DFT results

FeNiB2 (space group Imma) (+4.5% biaxial strain in the (001) plane) was studied in DFT (PBE), where its average DOS within approximately ±0.2 eV of the Fermi level equals 0.455 states/eV per atom, its spin polarisation of the electronic states near the Fermi level equals -54.48 % and its largest atomic spin magnetic moment equals 0.959 μB. Within r2SCAN meta-GGA, cubic niobium stannide (Nb$_3$Sn) (space group Pm-3m) (under biaxial strain of -1.5% in the (111) plane, other dimensions fixed) is found to have an average DOS within approximately ±0.2 eV of the Fermi level of 0.919 states/eV per atom, a strain energy per atom of 11.47 meV/atom and an average in-plane normal stress (+ tensile, − compressive) of -6.329 GPa. Within WC, trigonal SnZrWSe$_6$ (space group P3m1) is found to have an average DOS within approximately ±0.2 eV of the Fermi level of 0.239 states/eV per atom. trigonal PbSiGe$_2$ (space group P3m1) (under biaxial strain of +3% in the (0001) plane, other dimensions fixed) was studied in DFT (PBEsol), where its average DOS within approximately ±0.2 eV of the Fermi level equals 0.199 states/eV per atom and its average in-plane normal stress (+ tensile, − compressive) equals 3.377 GPa. Within DFT (PBEsol), rhombohedral TiNbC$_2$ (space group R-3m) is found to have an average DOS within approximately ±0.2 eV of the Fermi level of 0.314 states/eV per atom, a Fermi-surface average of v$_F$ of 6.210 10⁵ m/s, a Drude plasma energy ħω_p averaged over directions of 5.751 eV, an unscreened plasma energy in the basal plane of 5.703 eV, a c-axis Drude plasma frequency of 5.846 eV and a direction-averaged ρλ of 9.965 10⁻¹⁶ Ω m². orthorhombic TaPbCSn (space group Pmm2) (at p = 10 GPa) was studied in DFT (PBE), where its average DOS within approximately ±0.2 eV of the Fermi level equals 0.585 states/eV per atom and its Fermi-surface average of v$_F$ equals 4.313 10⁵ m/s. NbW3CN3 (space group P3m1) was studied in DFT (PBE), where its average DOS within approximately ±0.2 eV of the Fermi level equals 0.399 states/eV per atom. hexagonal TaMoCo$_6$ (space group P-6m2) (-2.25% (0001) biaxial strain) was studied in revPBE, where its average DOS within approximately ±0.2 eV of the Fermi level equals 0.968 states/eV per atom.